When TaRuCoGa (F-43m) is calculated with r2SCAN, the Debye temperature from elastic constants is 368.8 K. When SrBiBS₄ (C2/m) is calculated with PBEsol (remark: doubtful), the me* is 0.41 m₀. When the (11-20) PbSnSSe surface (R3m) (6.3 Å film) is calculated with PBEsol (remark: doubtful: the cells may differ in a second way, such as a distortion that only some of them made, so their differences needn't come from the stated change), the valence band maximum below the vacuum level is 4.3 eV. We ran BEEF-vdW on Al_Co in full-Heusler FeCo₂Ge (1 in 16) and found that its average DOS within approximately ±0.4 eV of the Fermi level is 1.034 states/eV per atom, its electron spin polarization in an energy window around EF is -65.44 %, its total spin magnetic moment of the cell is 42.73 μB and its highest spin magnetic moment among all atomic sites is 2.872 μB. When CuS₂C₂O₆F₆ (P-1) is calculated with HSE06+D3(BJ) (remark: doubtful), the me* is 7.47 m₀. When Pd₄CoCu₃O₈ (R-3m) is calculated with CHGNet 0.3.0 (machine-learned potential), the Debye temperature from elastic constants is 280.2 K. When Ni₆AuIn₃Sn₂ (Pmm2) is calculated with optB88-vdW, the average DOS within approximately ±0.4 eV of the Fermi level is 0.621 states/eV per atom. We ran r²SCAN+rVV10 on the (100) surface of YCo2BGe (I4mm) (3.7 Å film) and found that its calculated band-gap energy is 0.0 eV.